* reaction Ru(CH2CHCHCH2)(PhEt)* + O* → Ru(PhEt)* + CH2CHCHCH2O* on Ru(0001) precovered with 5.0 O per nm², 1.59 nm² cell, PhEt: ethylbenzene: RPBE//rev-vdW-DF2 (remark: the barrier may be far too high, as the path may not begin at the reactant's lowest pose; the clean surface was searched harder than the layer; only an estimate, as no saddle converged; the clean surface's cell may differ in width; the clean surface's value is doubtful; it binds differently on the clean surface) E$_{TS}$(covered) − E$_{TS}$(clean), both relative to the gas phase 1.01 eV
* Al(CH$_3$)$_2$Cl* ⟶ Al(CH$_3$)$_2$* + Cl* on a 2.5 nm⁻² EtCp-precovered, Al-terminated RuAl(100) surface, supercell area of 1.61 nm²: rev-vdW-DF2 (remark: this method missed its lab check on clean surfaces' barriers; the saddle has no imaginary mode on a rigid slab; the layer rearranges into a higher form than its reference, and a lower one may exist; the search may have missed a lower arrangement of the layer; the clean surface's cell may differ in width; it binds differently on the clean surface) E$_{TS}$(covered) − E$_{TS}$(clean), both relative to the gas phase 0.78 eV